Calculated properties

gaseous OsF4⁺, quartet, cation of: osmium tetrafluoride | PBE0-D3(BJ)//ωB97X-D3(BJ) (remark: a ground state's spin is unsure) | E_elec(S = 1/2) − E_elec(S = 3/2): 0.09 eV
gaseous Mo(allyl)2⁻, quartet, anion of: bis(allyl)molybdenum | PBE0-D3(BJ)//ωB97X-D3(BJ) (remark: a ground state's spin is unsure) | E_elec(S = 1/2) − E_elec(S = 3/2): 0.14 eV
gaseous TaF(OH), name: fluoro(hydroxo)tantalum | r²SCAN-D4//ωB97X-D3(BJ) (remark: the doublet is spin-contaminated, so the true gap may differ much; a ground state's spin is unsure) | E_elec(S = 1/2) − E_elec(S = 3/2): 0.06 eV
gaseous IrCl3Br, name: bromotrichloroiridium | ωB97M-V//ωB97X-D3(BJ) (remark: a ground state's spin is unsure) | E_elec(S = 1/2) − E_elec(S = 3/2): 0.04 eV
gaseous NiS⁺, quartet, cation of: nickel monosulfide | B2GP-PLYP-D3(BJ)//ωB97X-D3(BJ) (remark: the doublet is spin-contaminated, so the true gap may differ much) | E_elec(S = 1/2) − E_elec(S = 3/2): 0.19 eV
gaseous RuCl2(CO)⁺, quartet, cation of: carbonyldichlororuthenium | r²SCAN-D4//ωB97X-D3(BJ) (remark: a ground state's spin is unsure) | E_elec(S = 1/2) − E_elec(S = 3/2): 0.18 eV
gaseous PdOF, name: fluorooxopalladium | PBE0-D3(BJ)//ωB97X-D3(BJ) (remark: the doublet is spin-contaminated, so the true gap may differ much) | E_elec(S = 1/2) − E_elec(S = 3/2): 0.26 eV
gaseous RhF5⁺, quartet, cation of: rhodium pentafluoride | r²SCAN-D4//ωB97X-D3(BJ) | E_elec(S = 1/2) − E_elec(S = 3/2): 0.61 eV
gaseous OsH2⁻, quartet, anion of: osmium dihydride | PBE0-D3(BJ)//ωB97X-D3(BJ) | E_elec(S = 1/2) − E_elec(S = 3/2): 0.38 eV
gaseous TiClI⁻, quartet, anion of: chloroiodotitanium | PBE0-D3(BJ)//ωB97X-D3(BJ) (remark: a ground state's spin is unsure) | E_elec(S = 1/2) − E_elec(S = 3/2): 0.28 eV
gaseous Ru(OMe), name: methoxoruthenium | B2GP-PLYP-D3(BJ)//ωB97X-D3(BJ) (remark: the doublet is spin-contaminated, so the true gap may differ much) | E_elec(S = 1/2) − E_elec(S = 3/2): 0.60 eV
gaseous RuMe2⁻, quartet, anion of: dimethylruthenium | B2GP-PLYP-D3(BJ)//ωB97X-D3(BJ) (remark: a ground state's spin is unsure) | E_elec(S = 1/2) − E_elec(S = 3/2): 0.37 eV
gaseous MoCl3(NMe2)⁻, quartet, anion of: trichloro(dimethylamido)molybdenum | ωB97M-V//ωB97X-D3(BJ) | E_elec(S = 1/2) − E_elec(S = 3/2): 0.46 eV
gaseous TiCp(NMe2)⁻, quartet, anion of: (cyclopentadienyl)(dimethylamido)titanium | B2GP-PLYP-D3(BJ)//ωB97X-D3(BJ) (remark: the doublet is spin-contaminated, so the true gap may differ much; a ground state's spin is unsure; more diffuse functions might bind the anion more) | E_elec(S = 1/2) − E_elec(S = 3/2): 0.13 eV
gaseous TaFCl, name: chlorofluorotantalum | ωB97M-V//ωB97X-D3(BJ) (remark: the doublet is spin-contaminated, so the true gap may differ much; a ground state's spin is unsure) | E_elec(S = 1/2) − E_elec(S = 3/2): 0.00 eV
gaseous FeOF2⁺, quartet, cation of: difluorooxoiron | r²SCAN-D4//ωB97X-D3(BJ) (remark: the doublet is spin-contaminated, so the true gap may differ much; a ground state's spin is unsure) | E_elec(S = 1/2) − E_elec(S = 3/2): 0.71 eV